Calculated properties

crystal & symmetry & theory & remark & energy of mixing from K2Ag2ZrS4 and K2Au2ZrS4 in the C222 structure [meV/atom] \\
\hline
K2AgAuZrS4 & C222 & HSE06 & doubtful: it includes the strain energy of another functional's geometry & 0.494 \\